Calculated properties

| Crystal | Symmetry | Theory | Remark | Computed excess of the least direct gap over the band gap in TASK [eV] |
|---|---|---|---|---|
| Al₄GeS₇ | Pmn2₁, no. 31 | TASK | - | 0.03 |
| Ba3Ag2S4 | C2/m | TASK | - | 0.00 |
| CaIr₂P₂ (calcium iridium phosphide) | P3₂21, no. 154 | TASK | - | 0.00 |
| SiPN3 | Pmn21 | TASK | - | 0.19 |
| Sm₂MgS₄ (samarium magnesium sulfide) | Fd3̄m, no. 227 | TASK | 4f levels left out | 0.00 |
| LiCuO (lithium copper oxide) | I4/mmm, no. 139 | TASK | - | 0.47 |
| lithium aluminum selenide | I4̄2d, no. 122 | TASK | - | 0.00 |
| Cu₂Ga₂SeS₃ | C2, no. 5 | TASK | - | 0.00 |
| AgCd2AlSe4 | I-42m | TASK | - | 0.00 |
| ZnSiAsP | Cc, no. 9 | TASK | - | 0.00 |
| rutile TiO2 | P42/mnm | TASK | - | 0.00 |
| In2HfO5 | Pnma | TASK | - | 0.08 |
| Mg₃ZnO₄ (magnesium zinc oxide) | Cm, no. 8 | TASK | - | 0.00 |
| CdSiAsP | Cc, no. 9 | TASK | - | 0.00 |
| Be2Si2As3P | C2 | TASK | - | 0.10 |
| Li₂HgSiO₄ | I4̄2m, no. 121 | TASK | - | 0.96 |